Computed values

HoFe2SiC [Cmcm] / PBE / energy of formation -0.54 eV/atom